Crystal; Case; Method; Remark; Result
the reaction CHCCHCHCHCHO* + O* → CHCCHCCHCHO* + OH* on Ru(0001); -; harmonic transition-state theory on rev-vdW-DF2; this method missed its lab check on barriers; "log10 k_fwd (s⁻¹ per site, unit coverages) at 200 °C -1.7; log10 k_fwd (s⁻¹ per site, unit coverages) at 300 °C 1.0; log10 k_fwd (s⁻¹ per site, unit coverages) at 400 °C 2.8; lg(k_rev/s⁻¹) at 300 °C, site-normalised, unit coverages 3.6"
the reaction Rh(hfac)(CO)2* → Rh(hfac)(CO)* + CO* on Rh(111); hfac: hexafluoroacetylacetonate; harmonic transition-state theory on optB88-vdW//rev-vdW-DF2; the same calculation in rev-vdW-DF2 missed its lab check on barriers; "200 °C forward rate constant, log10(k/s⁻¹) 9.5; 300 °C forward rate constant, log10(k/s⁻¹) 10.2; 400 °C forward rate constant, log10(k/s⁻¹) 10.7; lg(k_rev/s⁻¹) at 300 °C, site-normalised, unit coverages 10.6; log10 of the reactive sticking probability at 300 °C 0.0"
the reaction MoO(OH)I2* + H* → MoOI2* + H2O* on Mo(321); -; harmonic transition-state theory on RPBE//rev-vdW-DF2; "a bond is so stretched that an adsorbate may be little more than its pieces; the path may rise further; the barrier may be far too high, as the path may not begin at the reactant's lowest pose; only an estimate, as no saddle converged"; "log10 k_fwd (s⁻¹ per site, unit coverages) at 200 °C -8.9; log10 k_fwd (s⁻¹ per site, unit coverages) at 300 °C -5.1; log10 k_fwd (s⁻¹ per site, unit coverages) at 400 °C -2.4; lg(k_rev/s⁻¹) at 300 °C, site-normalised, unit coverages 2.9"
the reaction CH2C(O)CHCHCHCH* + O* → CHCHCHCHC(CH)O* + OH* on Ir(211); -; harmonic transition-state theory on optB88-vdW//rev-vdW-DF2; "the same calculation in rev-vdW-DF2 missed its lab check on barriers; a much lower path may exist"; "log10 k_fwd (s⁻¹ per site, unit coverages) at 200 °C -6.0; log10 k_fwd (s⁻¹ per site, unit coverages) at 300 °C -2.6; log10 k_fwd (s⁻¹ per site, unit coverages) at 400 °C -0.2; lg(k_rev/s⁻¹) at 300 °C, site-normalised, unit coverages -2.0"